Within LAK on r2SCAN geometries, an O atom (bonded to 3 In and 1 Ga; 2.95 Å from the defect) at interstitial H (charge -1; as a hydroxyl; nearest metals Ga at 2.5 Å, Ga at 2.7 Å, In at 2.7 Å, Zn at 2.7 Å and Ga at 2.8 Å) in non-crystalline InGaZnO4 (remark: such values missed their lab check; a learned potential made the glass; it may ionize in a larger cell; metals trap two of the electrons, and in HSE06 such forms are almost never as stable as charge +1; includes a lasting rearrangement of the glass) is found to have an electric quadrupole coupling constant C_Q of the O-17 nucleus of 1.54 MHz.